{"formula": "Cs4SnTe2S2", "sg": "Cmm2, #35", "xc": "DFT-PBE", "remark": "doubtful: it includes the strain energy of another functional's geometry", "enthalpy of mixing ΔH_mix from the P-43m end members Cs4SnS4 and Cs4SnTe4 [meV per atom]": 19.36}
{"formula": "Cs4SnTe3S", "sg": "R3m, #160", "xc": "DFT-PBE", "remark": "doubtful: it includes the strain energy of another functional's geometry", "enthalpy of mixing ΔH_mix from the P-43m end members Cs4SnS4 and Cs4SnTe4 [meV per atom]": 12.07}